DFT results

## GdHg2 (space group P6/mmm)
r²SCAN+rVV10 results
rigidity modulus: 33 GPa
Young's modulus: 87 GPa

## Mg2TcO4 (space group Imma)
HSE06 results
magnetization M: 0.00 μB/atom

## KLi2Be3P3 (space group P2_1/m)
r²SCAN+rVV10 results
theoretical density: 1.84 g/cm3
cohesive energy per atom: 3.55 eV atom⁻¹

## Cs2HgMnCl6 (space group R-3m)
r²SCAN results
calculated direct band gap: 1.43 eV

## ZrSiO4 (space group R-3m)
r²SCAN+D4 results
calculated band gap of the free-standing monolayer: 5.62 eV

## Al2Cr2S5 (space group P-3m1)
r²SCAN results
volume per atom: 19.5 A^3/atom

## NaCoO2 (space group Pna2_1)
r²SCAN+U results
maximum local magnetic moment: 2.74 μ_B
saturation magnetization: 0.00 T
FM stabilisation energy against the most favourable competing order: -180 meV per magnetic atom

## LiMo2O4 (space group C2/m)
r²SCAN+rVV10 results
theoretical density: 6.06 g/cm3
cohesive energy per atom: 5.69 eV atom⁻¹